Formula & Space group & Case & Method & Ionisation energy [eV] \\
\hline
dithallium oxide & - & nitrogen atom occupying an oxygen lattice site in a sheet, sublattice concentration 1/12 & PBEsol & 4.7 \\
matlockite (PbFCl) & P4/nmm, tetragonal & (100)-oriented surface, thickness t = 10.2 Å & HSE06@PBE & 7.1 \\